1. Mg-Co-Ga compound Mg2Co3Ga (R-3m), -2% biaxial strain in the (0001) plane: GGA-PBEsol net magnetization 0.61 μB per atom
2. Mg3SnO (Pm-3m): TPSS calculated energy band gap 0.00 eV
3. Sc-Pt-Al compound Sc3Pt2Al (Immm), -2% biaxial strain in the (001) plane: HSE density of states within about 0.2 eV of the Fermi energy 0.453 states/eV per atom, E_strain 8.604 meV atom⁻¹, average in-plane stress (tensile positive) -3.799 GPa
4. GaTeI (P-1): HSE06+D3(BJ) volume 33.0 Å3/atom
5. silver tin fluoride (AgSnF6) (P-1): HSE minimum optical phonon frequency ω_min at the Γ point (imaginary modes negative) 44.21 cm^-1
6. PtAsS (Pmn21): SevenNet-l3i5 (machine-learned potential) volume 19.0 Å3/atom
7. Zn2Sn2As3Sb (C2): LDA (remark: doubtful: it includes the strain energy of another functional's geometry) ΔH_f -0.10 eV/atom
8. Ga9NAs8 (P31m), +2.4% biaxial strain in the (10-10) plane: r²SCAN (remark: doubtful: differences from other cells or methods may come from unequal k-meshes, smearings or other settings) minimum optical phonon frequency ω_min at the Γ point (imaginary modes negative) 60.26 cm^-1
9. In3Ga3As4P2 (P3m1): PET-MAD-S 1.6 (machine-learned potential) bulk modulus 62 GPa
10. ZrTaV10 (C2/m): GGA-PBEsol bulk modulus 177 GPa
11. BaSrY2Se6 (Cm): GGA-PBEsol (remark: doubtful) electron band mass 0.77 m_e
12. CsRb3Na4Se2Te2 (I4mm): PET-MAD-S 1.6 (machine-learned potential) ΔH_f -1.27 eV/atom
13. Zr2AsP (R3m): GGA-PBEsol bulk resistivity × MFP, basal plane 51.48 10⁻¹⁶ Ω m², Hill-averaged Poisson ratio 0.253, polycrystalline longitudinal sound velocity 6.238 km/s, isotropic aggregate V_S 3.586 km/s, elastic Debye temperature θ_D 445.4 K
14. zirconium indium sulfide (Zr2InS) (R3m): SOGGA11 volume 21.4 Å3/atom
15. delafossite YCuO2 (R-3m), -1% uniaxial strain along [11-20]: r²SCAN E_strain 0.734 meV atom⁻¹, longitudinal stress in uniaxial tension (+) or compression (−) -1.541 GPa
16. LaAlCN2O2 (P3m1): vdW-DF3-opt1 volume 13.1 Å3/atom
17. Cu-Ga compound Cu3Ga (Fm-3m): GGA-PBEsol volume 12.1 Å3/atom
18. indium gallium aluminum arsenide (In2GaAlAs4) (Cm): SOGGA11 volume 25.6 Å3/atom
19. calcium aluminum telluride (CaAl2Te4) (P4/nbm): GGA-PBEsol minimum optical phonon frequency ω_min at the Γ point (imaginary modes negative) 50.51 cm^-1
20. Cs2Cd2OSe2 (C2/m): OFR2 ΔH_f -1.11 eV/atom
21. Ag2Al2Se2TeS (P1), at 2 GPa: HSE calculated smallest direct gap 2.421 eV
22. strontium thallium indium bromide (Sr2TlInBr6) (R3): r²SCAN volume 39.1 Å3/atom
23. K4H2ClBr (P2/m), at 6 GPa: GGA-PBEsol volume 21.6 Å3/atom
24. BaCuSn3 (I4mm), -1% biaxial strain in the (100) plane: HSE minimum optical phonon frequency ω_min at the Γ point (imaginary modes negative) 61.86 cm^-1
25. Cd3Sn3S2Se4 (P-3m1): HSE ΔH_f -0.49 eV/atom
26. cubic TiAl3, +1% uniaxial strain along [110]: HSE12s (remark: without LO-TO splitting) highest optical phonon frequency at Γ 356 cm^-1
27. NaZnSH (R-3m): GGA-PBEsol ΔH_f -0.64 eV/atom
28. indium germanide (InGe2) (C2/m): MACE-MPA-0 (machine-learned potential) volume 22.4 Å3/atom
29. Ga4PNSb2 (Pmm2): HSE density of states within about 0.2 eV of the Fermi energy 0.052 states/eV per atom
30. Ir4P4Te3S (R3), -3% biaxial strain in the (0001) plane: HISS calculated smallest direct gap 2.653 eV, E_strain 35.35 meV atom⁻¹, average in-plane stress (tensile positive) -11.39 GPa
31. Zr2CAs (P63/mmc): BEEF-vdW ΔH_f -1.00 eV/atom
32. Cd3HgS2Te2 (P3m1), -1% uniaxial strain along [0001]: r²SCAN lattice constant a 4.411 angstrom, lattice parameter c 14.28 angstrom, density ρ 5.914 g cm⁻³, average nearest-neighbor distance 2.626 angstrom, distance from cadmium to the closest atom in its first coordination shell 2.538 angstrom, longest Cd bond length in the first coordination shell 2.840 angstrom